Calculated properties

Within r2SCAN, Ag2 La5 Si2 (space group Cmce, #64) is found to have a ΔHf of -0.47 eV atom⁻¹.
Within r2SCAN, Ir1 Rh2 V3 (space group Ima2, #46) is found to have a magnetic moment of 0.14 μB/atom.
Nb2 Pt1 Zn3 (space group P63/mmc, #194) was studied in r2SCAN, where its reflectivity at 450 nm equals 53 %, its reflectivity at 550 nm equals 53 %, its reflectivity at 633 nm equals 58 % and its reflectivity at 650 nm equals 58 %.
ZrNbIr6 (space group P4/mmm) was studied in r2SCAN, where its wavelength of the reflectance dip equals 730 nm and its reflectance at the dip equals 50 %.
Ga1 Ni4 Pt2 (space group P1, #1) was studied in r2SCAN, where its magnetic moment equals 0.39 μB/atom.
Within r2SCAN, Al1 Fe1 Ir2 (space group P4/mmm, #123) is found to have an average interband ε₂ between 800 and 2500 nm of 17.
Ca2Ag6Sn (space group C2/m) was studied in r2SCAN, where its average QTAIM charge of Ca equals 1.41 e, its average QTAIM charge of Ag equals -0.39 e and its average QTAIM charge of Sn equals -0.50 e.
Within r2SCAN, C1 Pt1 V3 (space group Imma, #74) is found to have an absorption cross section per particle volume (C_abs/V) for a small sphere immersed in water, 400 to 700 nm of 11 μm²/μm³ and an absorption cross section per particle volume (C_abs/V) for a small sphere immersed in water, 700 to 1350 nm of 3.8 μm²/μm³.
Within HSE06, SrLaAgTe2S (space group Cmcm) is found to have a calculated min. direct gap of 1.94 eV, a calculated E_gap with SO coupling of 1.35 eV and a calculated SOC-corrected minimum direct gap of 1.76 eV.
Within r2SCAN, Ba1 S5 U2 (space group P21/c, #14) is found to have a shortest U–S distance of 2.70 Å and a shortest Ba–S distance of 3.11 Å.
CrH2P3O10·2H2O (space group P2/c, #13) was studied in r²SCAN+U+rVV10, where its depth of the other spin channel's band edge below the valence band maximum equals 1.14 eV and its onset of opposite-spin states above the bottom of the conduction band equals 0.70 eV.
Bi2 Ni1 Pd1 (space group P-3m1, #164) was studied in r2SCAN, where its average QTAIM charge of Ni equals -0.16 e, its average QTAIM charge of Pd equals -0.43 e and its average QTAIM charge of Bi equals 0.30 e.